## dissociative attachment process e + TiF2(OH) → F + TiF(OH)⁻ in the gas phase
CCSD(T)//ωB97X-D3(BJ) results
remark: not checked against measurements
thermodynamic energy threshold E_thr at 0 K: 5.69 eV

## gas-phase EI fragmentation MoH2Cl + e⁻ → [MoHCl]⁺ (rearrangement ion) + H + 2e⁻
r²SCAN-D4//ωB97X-D3(BJ) results
remark: not checked against measurements
thermodynamic energy threshold E_thr at 0 K: 10.81 eV

## electron-induced gas-phase heterolytic cleavage of SiH(NSi2H6) to SiH⁻ and NSi2H6⁺ with rearrangement of the cation
ωB97M-V//ωB97X-D3(BJ) results
remark: not checked against measurements
thermodynamic energy threshold E_thr at 0 K: 9.29 eV

## the gas-phase dissociative ionization e⁻ + NbF → Nb⁺ + F + 2 e⁻
B2GP-PLYP-D3(BJ)//ωB97X-D3(BJ) results
remark: not checked against measurements; an atom's spin-orbit lowering may be too small
thermodynamic energy threshold E_thr at 0 K: 12.55 eV

## dissociative electron attachment to gas-phase SiHFClBr yielding Br⁻ and SiHFCl
PBE0-D3(BJ)//ωB97X-D3(BJ) results
remark: not checked against measurements
thermodynamic energy threshold E_thr at 0 K: 0.76 eV

## dissociative attachment process e + CFCl2I → Cl + CFClI⁻ in the gas phase
ωB97M-V//ωB97X-D3(BJ) results
remark: not checked against measurements
thermodynamic energy threshold E_thr at 0 K: 0.89 eV

## gas-phase dissociative electron attachment e⁻ + Si(iPr)F3 → SiF3⁻ + iPr
B2GP-PLYP-D3(BJ)//ωB97X-D3(BJ) results
remark: not checked against measurements
thermodynamic energy threshold E_thr at 0 K: 1.62 eV

## gas-phase reaction e + GeClBr2 → GeClBr + Br⁺ + 2e
CCSD(T)//ωB97X-D3(BJ) results
remark: not checked against measurements
thermodynamic energy threshold E_thr at 0 K: 13.05 eV